Simulation summary

DFT (r2SCAN) gives Y2MoRu3 (R-3m) an yttrium site moment of -0.03 μ_B, a molybdenum site moment of -0.04 μ_B and a ruthenium site moment of 0.31 μ_B. hybrid DFT (HSE06) predicts that RbNa2SbS4 (I-42m) has a calculated min. direct gap of 3.52 eV, a calculated SOC-corrected band gap of 3.51 eV and a calculated direct gap Eg,dir with spin-orbit coupling included of 3.51 eV. DFT (r2SCAN) gives Ti3MnN (Cmcm) a total magnetic moment per atom of 0.00 μB per atom. r2SCAN+rVV10 predicts that ordered Zr2Te2.5Se0.5 (C2/m) has a 4d-projected electron count per Zr site in the occupied bands of 3.1, a DOS-weighted average of E − EF over occupied Zr 4d states of -2.96 eV, a 5s-projected electron count per Te site in the occupied bands of 1.8, a DOS-weighted average of E − EF over occupied Te 5s states of -11.46 eV, a 5p-projected electron count per Te site in the occupied bands of 4.4 and a DOS-weighted average of E − EF over occupied Te 5p states of -3.07 eV.